formula  system  theory  remark  standard Gibbs energy change at 25 °C [kJ/mol]
aqueous conversion of [Ga(C6H4O2)(H2O)4]⁺ (octahedral, singlet, ligand bound by 2 phenolic O) to [Ga(C6H5O2)(OH)(H2O)4]⁺ (octahedral, singlet, ligand bound by 1 phenolic O, protonated at phenolic O)  balanced by liquid water; ligand, in any protonation state: catecholate  r2SCAN-D4/SMD//B3LYP-D4 with no outer waters  not checked against measurements  31.7
aqueous conversion of [VO2(C3H2O4)(H2O)]⁻ (trigonal bipyramidal, singlet, ligand bound by 2 carboxyl O) to [VO2(C3H3O4)(OH)]⁻ (tetrahedral, singlet, ligand bound by 1 carboxyl O, protonated at carboxyl O)  balanced by liquid water; ligand, in any protonation state: malonate  ωB97M-V/SMD//B3LYP-D4 with 12 explicit outer waters and a learned potential's vibrations  not checked against measurements; unsure by about 10 kJ/mol  38.0
the aqueous conversion of [Ag(NH3)(H2O)3]⁺ (roughly tetrahedral, singlet) to [Ag(NH3)(H2O)]⁺ (linear, singlet)  balanced by liquid water  LC-ωPBE-D3(BJ)/SMD//B3LYP-D4 with no outer waters  not checked against measurements  -18.9
aqueous conversion of [RuO(HO2)(O2)(OH)(H2O)] (trigonal bipyramidal, triplet, ligand bound by 2 O, protonated at O) to [RuO(HO2)2(OH)2] (trigonal bipyramidal, singlet, ligand bound by 2 O, protonated at O ×2)  balanced by liquid water; ligand, in any protonation state: peroxide  PBE0-D3(BJ)/SMD//B3LYP-D4 with no outer waters  not checked against measurements; a ligand is largely a radical, so the oxidation state is only formal  15.1
aqueous conversion of [VO(C2HO4)(OH)(H2O)2]⁺ (distorted octahedral, singlet, ligand bound by 2 carboxyl O, protonated at carboxyl O) to [VO(C2HO4)(OH)(H2O)3]⁺ (octahedral, singlet, ligand bound by 1 carboxyl O, protonated at carboxyl O)  balanced by liquid water; ligand, in any protonation state: oxalate  LC-ωPBE-D3(BJ)/SMD//B3LYP-D4 with no outer waters  not checked against measurements  20.6
the aqueous conversion of [Ni(C6H4O2)2(H2O)2]²⁻ (octahedral, triplet, ligand bound by 4 phenolic O) to [Ni(C6H4O2)2]²⁻ (square planar, singlet, ligand bound by 4 phenolic O)  balanced by liquid water; ligand, in any protonation state: catecholate  ωB97M-V/SMD//B3LYP-D4 with no outer waters  not checked against measurements  8.0
aqueous conversion of [Bi(NH3)4(H2O)4]³⁺ (distorted dodecahedral, singlet) to [Bi(NH3)4(H2O)]³⁺ (square pyramidal, singlet)  balancing H2O in the liquid state  LC-ωPBE-D3(BJ)/SMD//B3LYP-D4 with no outer waters  not checked against measurements  -13.1
the aqueous conversion of [La(OH)2(H2O)5]⁺ (distorted pentagonal bipyramidal, singlet) to [La(OH)2(H2O)4]⁺ (octahedral, singlet)  balanced by liquid water  ωB97M-V/SMD//B3LYP-D4 with no outer waters  not checked against measurements  -7.0
the aqueous conversion of [CoCl3(OH)(H2O)2]⁻ (octahedral, singlet) to [CoCl3(OH)(H2O)]⁻ (trigonal bipyramidal, quintet)  balanced by liquid water  PBE0-D3(BJ)/SMD//B3LYP-D4 with no outer waters  not checked against measurements; a closed shell was kept, though an open one is lower  -69.3
aqueous conversion of [Fe(C6H4O2)2(H2O)2]⁻ (distorted octahedral, sextet, ligand bound by 4 phenolic O) to [Fe(C6H4O2)(C6H5O2)(OH)(H2O)]⁻ (square pyramidal, sextet, ligand bound by 3 phenolic O, protonated at phenolic O)  balanced by liquid water; ligand, in any protonation state: catecholate  ωB97M-V/SMD//B3LYP-D4 with no outer waters  not checked against measurements  14.4
aqueous conversion of [Cu(C2H7NO)2(H2O)2]²⁺ (octahedral, doublet, ligand bound by 2 alcohol OH and 2 amine N, protonated at coordinated alcohol O ×2) to [Cu(C2H7NO)2(H2O)3]²⁺ (octahedral, doublet, ligand bound by 1 alcohol OH and 2 amine N, protonated at alcohol O and coordinated alcohol O)  balanced by liquid water; ligand, in any protonation state: ethanolamine  ωB97M-V/SMD//B3LYP-D4 with 12 explicit outer waters and a learned potential's vibrations  not checked against measurements; unsure by about 10 kJ/mol  14.0
aqueous conversion of [In(C2H3N3)2(H2O)4]³⁺ (octahedral, singlet, ligand bound by 2 ring N, protonated at ring N ×2) to [In(C2H3N3)2(H2O)5]³⁺ (pentagonal bipyramidal, singlet, ligand bound by 2 ring N, protonated at ring N ×2)  balanced by liquid water; ligand, in any protonation state: 1,2,4-triazole  LC-ωPBE-D3(BJ)/SMD//B3LYP-D4 with no outer waters  not checked against measurements  5.9
aqueous conversion of [Sb(C2O4)(OH)2]⁻ (seesaw, singlet, ligand bound by 2 carboxyl O) to [Sb(C2O4)(OH)2(H2O)]⁻ (square pyramidal, singlet, ligand bound by 2 carboxyl O)  balanced by liquid water; ligand, in any protonation state: oxalate  ωB97M-V/SMD//B3LYP-D4 with 12 explicit outer waters and a learned potential's vibrations  not checked against measurements; unsure by about 10 kJ/mol  23.0
the aqueous conversion of [CuI(H2O)3] (distorted tetrahedral, singlet) to [CuI(H2O)2] (trigonal planar, singlet)  balanced by liquid water  PBE0-D3(BJ)/SMD//B3LYP-D4 with no outer waters  not checked against measurements  -8.8
aqueous conversion of [InF5(H2O)]²⁻ (octahedral, singlet) to [InF5]²⁻ (trigonal bipyramidal, singlet)  balancing H2O in the liquid state  LC-ωPBE-D3(BJ)/SMD//B3LYP-D4 with no outer waters  not checked against measurements  -1.1
aqueous conversion of [Ce(OH)(H2O)8]²⁺ (capped square antiprismatic, doublet) to [Ce(OH)(H2O)6]²⁺ (pentagonal bipyramidal, doublet)  balancing H2O in the liquid state  ωB97M-V/SMD//B3LYP-D4 with 12 explicit outer waters and a learned potential's vibrations  not checked against measurements; unsure by about 10 kJ/mol  0.0
the aqueous conversion of [Pt(C3H2O4)(H2O)2] (square planar, singlet, ligand bound by 2 carboxyl O) to [Pt(C3H3O4)(OH)(H2O)2] (square planar, singlet, ligand bound by 1 carboxyl O, protonated at carboxyl O)  balanced by liquid water; ligand, in any protonation state: malonate  ωB97M-V/SMD//B3LYP-D4 with no outer waters  not checked against measurements; a structure keeps a stray imaginary mode  32.4
the aqueous conversion of [Zn(C2H3O2)(H2O)5]⁺ (octahedral, singlet, ligand bound by 1 carboxyl O) to [Zn(C2H3O2)(H2O)4]⁺ (octahedral, singlet, ligand bound by 2 carboxyl O)  balanced by liquid water; ligand, in any protonation state: acetate  LC-ωPBE-D3(BJ)/SMD//B3LYP-D4 with no outer waters  not checked against measurements  -0.1
aqueous conversion of [Sn(NH2OH)(H2O)5]²⁺ (distorted pentagonal pyramidal, singlet, ligand bound by 1 O on N, protonated at amine N) to [Sn(NH2OH)(H2O)3]²⁺ (seesaw, singlet, ligand bound by 1 O on N, protonated at amine N)  balanced by liquid water; ligand, in any protonation state: hydroxylamine  ωB97M-V/SMD//B3LYP-D4 with no outer waters  not checked against measurements  -7.0
aqueous conversion of [Co(C2H8N2)(H2O)4]³⁺ (octahedral, singlet, ligand bound by 2 amine N) to [Co(C2H9N2)(OH)(H2O)4]³⁺ (octahedral, singlet, ligand bound by 1 amine N, protonated at amine N)  balanced by liquid water; ligand, in any protonation state: ethylenediamine  PBE0-D3(BJ)/SMD//B3LYP-D4 with no outer waters  not checked against measurements  35.9
aqueous conversion of [Y(OH)3(H2O)4] (capped octahedral, singlet) to [Y(OH)3(H2O)2] (trigonal bipyramidal, singlet)  balancing H2O in the liquid state  PBE0-D3(BJ)/SMD//B3LYP-D4 with no outer waters  not checked against measurements  -11.6
aqueous conversion of [Ti(C2H5O2)(OH)3] (distorted trigonal bipyramidal, singlet, ligand bound by 1 alcohol O and 1 alcohol OH, protonated at coordinated alcohol O) to [Ti(C2H5O2)(OH)3(H2O)] (octahedral, singlet, ligand bound by 1 alcohol O and 1 alcohol OH, protonated at coordinated alcohol O)  balanced by liquid water; ligand, in any protonation state: ethylene glycol  LC-ωPBE-D3(BJ)/SMD//B3LYP-D4 with no outer waters  not checked against measurements  21.1
aqueous conversion of [Ce(H2PO4)(H2O)8]³⁺ (tricapped trigonal prismatic, singlet, ligand bound by 1 phosphoryl O, protonated at phosphoryl O ×2) to [Ce(H3PO4)(OH)(H2O)6]³⁺ (square antiprismatic, singlet, ligand bound by 1 phosphoryl O, protonated at phosphoryl O ×3)  balanced by liquid water; ligand, in any protonation state: phosphate  ωB97M-V/SMD//B3LYP-D4 with no outer waters  not checked against measurements  -2.8
aqueous conversion of [Ce(C2H3O2)(OH)(H2O)5]⁺ (distorted dodecahedral, doublet, ligand bound by 2 carboxyl O) to [Ce(C2H3O2)(OH)(H2O)4]⁺ (pentagonal bipyramidal, doublet, ligand bound by 2 carboxyl O)  balanced by liquid water; ligand, in any protonation state: acetate  r2SCAN-D4/SMD//B3LYP-D4 with no outer waters  not checked against measurements; Ce's f orbital was held fixed, which can move it by several kJ/mol  4.5
the aqueous conversion of [Fe(CN)2(H2O)4] (octahedral, quintet, ligand bound by 2 C) to [Fe(CN)2(H2O)3] (trigonal bipyramidal, quintet, ligand bound by 2 C)  balanced by liquid water; ligand, in any protonation state: cyanide  ωB97M-V/SMD//B3LYP-D4 with 12 explicit outer waters and a learned potential's vibrations  not checked against measurements; unsure by about 10 kJ/mol  21.0
aqueous conversion of [In(HO2)2(H2O)5]⁺ (capped octahedral, singlet, ligand bound by 2 O, protonated at O ×2) to [In(HO2)(H2O2)(OH)(H2O)3]⁺ (octahedral, singlet, ligand bound by 1 O and 1 OH, protonated at O ×2 and coordinated O)  balanced by liquid water; ligand, in any protonation state: peroxide  LC-ωPBE-D3(BJ)/SMD//B3LYP-D4 with no outer waters  not checked against measurements  -22.3
aqueous conversion of [Ge(C2O4)(OH)2(H2O)2] (octahedral, singlet, ligand bound by 2 carboxyl O) to [Ge(C2O4)(OH)2(H2O)] (trigonal bipyramidal, singlet, ligand bound by 2 carboxyl O)  balanced by liquid water; ligand, in any protonation state: oxalate  ωB97M-V/SMD//B3LYP-D4 with no outer waters  not checked against measurements  -11.2
aqueous conversion of [Ni(C3H2O4)(OH)(H2O)3]⁻ (octahedral, triplet, ligand bound by 2 carboxyl O) to [Ni(C3H2O4)(OH)(H2O)2]⁻ (square pyramidal, triplet, ligand bound by 2 carboxyl O)  balanced by liquid water; ligand, in any protonation state: malonate  LC-ωPBE-D3(BJ)/SMD//B3LYP-D4 with no outer waters  not checked against measurements  1.2
aqueous conversion of [TiO(C2H5NO2)(H2O)4]²⁺ (distorted octahedral, singlet, ligand bound by 1 carboxyl O, protonated at amine N) to [Ti(C2H6NO2)(OH)3(H2O)2]²⁺ (octahedral, singlet, ligand bound by 1 carboxyl O, protonated at amine N and carboxyl O)  balanced by liquid water; ligand, in any protonation state: glycinate  PBE0-D3(BJ)/SMD//B3LYP-D4 with no outer waters  not checked against measurements  -4.6
aqueous conversion of [Ce(C2HO4)(H2O)7]²⁺ (capped square antiprismatic, doublet, ligand bound by 2 carboxyl O, protonated at carboxyl O) to [Ce(C2HO4)(H2O)6]²⁺ (dodecahedral, doublet, ligand bound by 2 carboxyl O, protonated at carboxyl O)  balanced by liquid water; ligand, in any protonation state: oxalate  LC-ωPBE-D3(BJ)/SMD//B3LYP-D4 with no outer waters  not checked against measurements  -10.8
aqueous conversion of [Co(C2H7NO)(H2O)4]²⁺ (octahedral, quartet, ligand bound by 1 alcohol OH and 1 amine N, protonated at coordinated alcohol O) to [Co(C2H7NO)(H2O)5]²⁺ (octahedral, quartet, ligand bound by 1 amine N, protonated at alcohol O)  balanced by liquid water; ligand, in any protonation state: ethanolamine  ωB97M-V/SMD//B3LYP-D4 with no outer waters  not checked against measurements  21.8
the aqueous conversion of [Zn(C3H4N2)(H2O)5]²⁺ (octahedral, singlet, ligand bound by 1 ring N, protonated at ring N) to [Zn(C3H4N2)(H2O)4]²⁺ (trigonal bipyramidal, singlet, ligand bound by 1 ring N, protonated at ring N)  balanced by liquid water; ligand, in any protonation state: imidazole  r2SCAN-D4/SMD//B3LYP-D4 with no outer waters  not checked against measurements  3.1